Calculations on YScSn (P4/nmm) with r2SCAN yield a computed Eg (with SOC) of 0.00 eV.
With r2SCAN, we obtain for ScTaFe₄ (F4̄3m) a computed Eg (with SOC) of 0.00 eV.